{"formula": "insizwaite (platinum dibismuthide)", "xc": "DFT (r2SCAN)", "density [g/cc]": 13.13, "decomposition energy (negative if stable) [meV/atom]": 11, "energy of cohesion [eV per atom]": 3.68, "electronic DOS g(EF) [per eV per atom]": 0.277, "expt.": "density 13.526 g/cm³ (pyrite, 298 K)"}
{"formula": "rhombohedral Bi4As4Te3", "sg": "R-3m", "xc": "r2SCAN+rVV10", "magnetic moment per atom [μB per atom]": 0.0}
{"formula": "orthorhombic MnCoSi", "xc": "DFT (r2SCAN)", "magnetic moment per atom [μB per atom]": 1.3}
{"formula": "rhombohedral Cs2NaAl3F12", "sg": "R-3m", "xc": "DFT-PBE", "calculated E_gap [eV]": 6.9}
{"formula": "tetragonal ordered Cs0.5Li1.5HgS2", "sg": "I-4m2", "xc": "DFT (r2SCAN)", "magnetic moment per atom [μB per atom]": 0.0}
{"formula": "CsCl-type TlBr", "sg": "Pm-3m", "xc": "an optimally tuned hybrid (PBE-based)", "tuned short-range exact-exchange mixing parameter [%]": 35.3, "spread of the Wannier function used for tuning [Å²]": 2.16}
{"formula": "rhombohedral ThCo3Cu2", "sg": "R3m", "xc": "DFT (r2SCAN)", "magnetic moment per atom [μB per atom]": 0.0}
{"formula": "monoclinic FeVO4 (iron orthovanadate)", "sg": "P2/c", "xc": "DFT-PBE", "ΔEf [eV per atom]": -1.8, "expt.": "FeVO4 (P-1): formation enthalpy -277.72 kcal/mol, or -2.0072 eV/atom (298 K)"}